When Na₂Fe(CO₃)(PO₄) in P2₁/m is calculated with r2SCAN+U, the net spin moment is 0.00 μB/atom.

When Na₂CuCl₄ in C2/m is calculated with r2SCAN+U, the net spin moment is 0.00 μB/atom.